Computed values

| formula | system | theory | remark | electronic energy of the septet relative to the quintet [eV] |
|---|---|---|---|---|
| gaseous Cr(OH)⁻ | quintet, anion of: hydroxochromium | ωB97M-V//ωB97X-D3(BJ) | - | 0.42 |
| gaseous ReH2⁺ | quintet, cation of: rhenium dihydride | PBE0-D3(BJ)//ωB97X-D3(BJ) | - | 0.37 |
| gaseous FeOCl⁺ | quintet, cation of: chlorooxoiron | PBE0-D3(BJ)//ωB97X-D3(BJ) | - | 0.41 |
| gaseous W(N2) | name: (dinitrogen)tungsten | r2SCAN-D4//ωB97X-D3(BJ) | a ground state's spin is unsure | -0.16 |
| gaseous MnI2⁺ | quintet, cation of: manganese diiodide | r2SCAN-D4//ωB97X-D3(BJ) | - | 0.24 |
| gaseous FeOBr⁺ | quintet, cation of: bromooxoiron | B2GP-PLYP-D3(BJ)//ωB97X-D3(BJ) | spin-contaminated | 0.15 |
| gaseous W(PH3) | name: (phosphine)tungsten | r2SCAN-D4//ωB97X-D3(BJ) | a ground state's spin is unsure; the neutral has a lower form | -0.36 |
| gaseous MoMe⁻ | quintet, anion of: methylmolybdenum | B2GP-PLYP-D3(BJ)//ωB97X-D3(BJ) | spin-contaminated | 0.32 |